Formula, Space group, System, Method, Remark, Surface energy γ [J/m2]
Ba3Zn4Ge2, C2/m, "(010) face, 8.8 Å thick film", DFT-HSE06, doubtful: it includes the strain energy of another functional's geometry, 0.7
Ti2TaMn3, P4/mmm, "(110) face, 8.4 Å thick film", SevenNet-0 (machine-learned potential), -, 2.5
La2Sb, P4/nmm, "(101) surface, 8.2 Å film", DFT-PBEsol, -, 1.0
ordered In0.5Al0.5Se, Cc, "(010) face, 8.7 Å thick film", DFT-r2SCAN, doubtful: it includes the strain energy of another functional's geometry, 0.1
NaIrS2, P-3m1, "(11-20) surface, 5.4 Å film", DFT (LDA), doubtful: it includes the strain energy of another functional's geometry, 1.4
Ta2Mo3, P4/mmm, "(101) face, 12.5 Å thick film", EAM (force field), -, 2.6
Ru5Pt, P-6m2, "(11-20) face, 6.8 Å thick film", DFT-r2SCAN, -, 3.3
V3Cr2Ru, P4/mmm, "(101) surface, 5.5 Å film", r2SCAN+rVV10, -, 3.8